Computed values

tetragonal Sr2TiO4(001) covered by fcc Ni(100) by r²SCAN+rVV10 -> shortest distance across the interface 2.01 Å, dipole-induced potential shift at the interface 3.26 eV
Pnma NiSi(011) on Pbcm CaNb2O4(011) by r²SCAN+rVV10 -> shortest distance across the interface 1.67 Å, dipole-induced potential shift at the interface 1.50 eV
cubic Si(100) covered by cubic CaS(100), lattice match 3 by r²SCAN+rVV10 -> shortest distance across the interface 2.33 Å, dipole-induced potential shift at the interface -1.93 eV
rhombohedral MgCO3(10-14) covered by fcc Pt(111) by r²SCAN+rVV10 -> shortest distance across the interface 2.31 Å, dipole-induced potential shift at the interface 0.798 eV
orthorhombic Ta3N5(001) covered by cubic LaMg2(111) by r²SCAN+rVV10 -> shortest distance across the interface 2.19 Å, dipole-induced potential shift at the interface 0.00399 eV
P4/mmm FePt(001) on Fd-3m ZnAl2O4(110), fit 2 by r²SCAN+rVV10 -> shortest distance across the interface 2.05 Å, dipole-induced potential shift at the interface 0.252 eV
tetragonal ZrO2(101) covered by tetragonal NbAs(101), lattice match 3 by r²SCAN+rVV10 -> shortest distance across the interface 2.04 Å, dipole-induced potential shift at the interface 0.419 eV
P4/mmm TaRu(101) on Pm-3m SrMnO3(110) by r²SCAN+rVV10 -> shortest distance across the interface 1.82 Å, dipole-induced potential shift at the interface -0.881 eV
orthorhombic SiSe2(010) covered by hexagonal NbSe2(0001) by r²SCAN+rVV10 -> shortest distance across the interface 3.64 Å, dipole-induced potential shift at the interface 0.266 eV
cubic PbSe(100) covered by cubic LaPd3(100) by r²SCAN+rVV10 -> shortest distance across the interface 2.72 Å, dipole-induced potential shift at the interface 0.557 eV
cubic CdTe(110) covered by trigonal PtSe2(0001) by r²SCAN+rVV10 -> shortest distance across the interface 3.32 Å, dipole-induced potential shift at the interface 0.172 eV
orthorhombic Rh2S3(100) covered by orthorhombic ZrSi(010) by r²SCAN+rVV10 -> shortest distance across the interface 2.24 Å, dipole-induced potential shift at the interface -0.425 eV
orthorhombic PbO(100) covered by C15 YPt2(111) by r²SCAN+rVV10 -> shortest distance across the interface 2.22 Å, dipole-induced potential shift at the interface 0.782 eV
tetragonal CuBSe2(101) covered by bcc Na(110) by r²SCAN+rVV10 -> shortest distance across the interface 2.61 Å, dipole-induced potential shift at the interface -1.85 eV
tetragonal HfO2(100) covered by bcc W(110), lattice match 2 by r²SCAN+rVV10 -> shortest distance across the interface 2.05 Å, dipole-induced potential shift at the interface 2.09 eV
cubic IrP3(110) covered by fcc Al(110), lattice match 2 by r²SCAN+rVV10 -> shortest distance across the interface 2.30 Å, dipole-induced potential shift at the interface 0.0549 eV
cubic ZnS(100) covered by monoclinic NbTe2(20-1) by r²SCAN+rVV10 -> shortest distance across the interface 2.91 Å, dipole-induced potential shift at the interface -0.320 eV
tetragonal CuGaTe2(110) covered by cubic RuAl(110) by r²SCAN+rVV10 -> shortest distance across the interface 2.40 Å, dipole-induced potential shift at the interface 0.495 eV
R-3c CaCO3(10-11) on P3121 GaPO4(10-10), fit 3 by r²SCAN+rVV10 -> shortest distance across the interface 1.84 Å
cubic AlAs(110) covered by monoclinic Pt5Se4(001) by r²SCAN+rVV10 -> shortest distance across the interface 2.46 Å, dipole-induced potential shift at the interface 0.522 eV
Im-3m V(110) on Pnma BaCu2S2(001) by r²SCAN+rVV10 -> shortest distance across the interface 2.35 Å, dipole-induced potential shift at the interface -0.244 eV
hexagonal CaIn2P2(0001) covered by orthorhombic Zr2Se(100) by r²SCAN+rVV10 -> shortest distance across the interface 2.67 Å, dipole-induced potential shift at the interface -0.456 eV
Fm-3m Ni(100) on P213 RuSi(100) by r²SCAN+rVV10 -> shortest distance across the interface 2.25 Å, dipole-induced potential shift at the interface 0.480 eV
orthorhombic Ag2GeO3(001) covered by cubic ZrC(100) by r²SCAN+rVV10 -> shortest distance across the interface 2.12 Å, dipole-induced potential shift at the interface -1.67 eV
R-3m KLaTe2(10-11) on Fd-3m Si(100), fit 2 by r²SCAN+rVV10 -> shortest distance across the interface 2.53 Å, dipole-induced potential shift at the interface -1.18 eV
fluorite CaF2(111) covered by rhombohedral Bi3Se4(0001), lattice match 2 by r²SCAN+rVV10 -> shortest distance across the interface 3.03 Å, dipole-induced potential shift at the interface 0.145 eV
monoclinic YTaO4(001) covered by cubic ZrB12(100) by r²SCAN+rVV10 -> shortest distance across the interface 1.46 Å, dipole-induced potential shift at the interface 0.926 eV
rhombohedral AgScO2(01-12) covered by monoclinic NbSb2(20-1) by r²SCAN+rVV10 -> shortest distance across the interface 2.06 Å, dipole-induced potential shift at the interface 1.15 eV
Pmmn CuTe(001) on P21/c HfO2(111) by r²SCAN+rVV10 -> shortest distance across the interface 3.21 Å, dipole-induced potential shift at the interface -0.546 eV
Fd-3m Fe3O4(100) on I41/amd ThCl4(001) by r²SCAN+rVV10 -> shortest distance across the interface 2.25 Å, dipole-induced potential shift at the interface -0.394 eV
tetragonal Cu2HgGeS4(110) covered by orthorhombic Ru5Si3(010) by r²SCAN+rVV10 -> shortest distance across the interface 2.26 Å, dipole-induced potential shift at the interface -0.668 eV
P4/mmm NbRu(101) on P-3m1 SrMg2As2(0001), fit 2 by r²SCAN+rVV10 -> shortest distance across the interface 2.65 Å, dipole-induced potential shift at the interface 1.77 eV